According to HSE, hexagonal Zr6SrO2F22 (P6_3mc, hexagonal) has a theoretical band gap E_g of 6.78 eV.
At the r²SCAN+rVV10 shifted to the HSE06 gap level, RbHgF (P4/nmm) shows a real part of the refractive index at 589 nm with the electric field perpendicular to c of 3.60 and a n_c(589 nm) of 2.16.
At the HSE level, monoclinic Gd2O6S (C2/c, monoclinic) shows a theoretical band gap E_g of 6.94 eV.
At the r²SCAN+U level, trigonal FeK3As2O6 (P-3m1, trigonal) shows a principal EFG component V_zz at the Fe site of 0.67 ×10²¹ V/m², a (V_xx − V_yy)/V_zz at the Fe site of 0.06, a principal EFG component V_zz at the As site of -22.5 ×10²¹ V/m², a (V_xx − V_yy)/V_zz at the As site of 0.01, a magnitude of e²qQ/h at the As site of 169 MHz and a maximum arsenic nuclear quadrupole resonance (NQR) frequency of 84.6 MHz.
According to r²SCAN+SOC, Rb2AgScI6 (Fm-3m) has an energy separation of the spin-split valence bands of 0.00 meV, a spin-splitting parameter α of the valence band of 0.00 eV Å, a spin-orbit-induced spin splitting in the conduction band of 0.00 meV and a spin-splitting parameter α of the conduction band of 0.00 eV Å.
At the r²SCAN level, orthorhombic Al2Ga9Sr3 (Immm, orthorhombic) shows a volume per atom of 21.0 Å^3/atom.
At the HSE level, trigonal YCaKCl6 (P-31c, trigonal) shows a theoretical minimum direct band gap of 6.77 eV and a theoretical electronic band gap E_g with SOC included of 6.71 eV.
At the r²SCAN level, Ba3CaBi2O9 (Immm) shows a minimum Bi–O interatomic distance of 2.03 Å, a minimum Ca–O interatomic distance of 2.25 Å and a minimum Ba–O interatomic distance of 2.91 Å.
At the r²SCAN level, rhombohedral Bi8AuNi3 (R-3, rhombohedral) shows a Fermi-level density of states g(E_F) in the presence of SOC of 0.44 per eV per atom.
According to r²SCAN, tetragonal NiHfGe2 (P4/nmm, tetragonal) has an unscreened Drude plasma energy of 4.32 eV, an unscreened plasma energy (minimum over polarisation directions) of 3.53 eV, an energy of the lowest-lying plasmon of 18.28 eV, a −Re(ε)/Im(ε) at a wavelength of 633 nm of 0.26, a total solar absorptance of an opaque surface of 37 % and a daylight transmission at 10 nm thickness of 25 %.
According to HSE, trigonal RbTl3Se2O8 (P-3m1, trigonal) has a theoretical band gap E_g of 4.51 eV.
According to r²SCAN, tetragonal Rh2UGe2 (I4/mmm, tetragonal) has an interband part of Im ε(ω) at a photon energy of 0.5 eV of 45, an interband part of Im ε(ω) at a photon energy of 0.75 eV of 44, an interband part of Im ε(ω) at a photon energy of 1 eV of 40, an interband part of Im ε(ω) at a photon energy of 1.25 eV of 28, an interband part of Im ε(ω) at a photon energy of 1.5 eV of 28 and an interband part of Im ε(ω) at a photon energy of 2 eV of 17.